compound  symmetry  method  result
orthorhombic TaCu₃Se₂S₂  Cmm2  r2SCAN meta-GGA  mean phonon frequency (Cu) 129 cm-1; mean phonon frequency (Ta) 163 cm-1; mean phonon frequency (Se) 163 cm-1; mean phonon frequency (S) 278 cm-1
triclinic FeZnP₂O₇  P1̄  r2SCAN+U  mean phonon frequency (Zn) 164 cm-1; mean phonon frequency (Fe) 199 cm-1; mean phonon frequency (P) 645 cm-1; mean phonon frequency (O) 521 cm-1
cubic RhSbS  P2₁3  r2SCAN meta-GGA  mean phonon frequency (Rh) 188 cm-1; mean phonon frequency (Sb) 162 cm-1; mean phonon frequency (S) 289 cm-1
monoclinic ScNiSr₃O₆  C2/c  r2SCAN+U  mean phonon frequency (Sr) 149 cm-1; mean phonon frequency (Ni) 295 cm-1; mean phonon frequency (Sc) 298 cm-1; mean phonon frequency (O) 381 cm-1
orthorhombic BiSc₄S₂  Cmcm  r2SCAN meta-GGA  mean phonon frequency (Sc) 191 cm-1; mean phonon frequency (Bi) 86 cm-1; mean phonon frequency (S) 285 cm-1
BaCa2AgF8  P-1  r2SCAN meta-GGA  mean phonon frequency (Ag) 138 cm-1; mean phonon frequency (Ba) 118 cm-1; mean phonon frequency (Ca) 205 cm-1; mean phonon frequency (F) 248 cm-1
rhombohedral VNa₃O₃S  R3c  r2SCAN meta-GGA  mean phonon frequency (Na) 173 cm-1; mean phonon frequency (V) 395 cm-1; mean phonon frequency (O) 413 cm-1; mean phonon frequency (S) 216 cm-1
stannite CCdTS  -  r2SCAN meta-GGA  mean phonon frequency (Cu) 108 cm-1; mean phonon frequency (Cd) 97 cm-1; mean phonon frequency (Sn) 141 cm-1; mean phonon frequency (S) 258 cm-1